Computed values

Ta2WMo6, (100) film, about 12 Å thick (on the ordered crystal's own axes), with Ti for the outermost Mo; DFT (PBEsol); WF 3.70 eV
Br2Cl4Rb2Zr in I4/m; r2SCAN meta-GGA (remark: doubtful); effective mass of electrons 2.10 m_e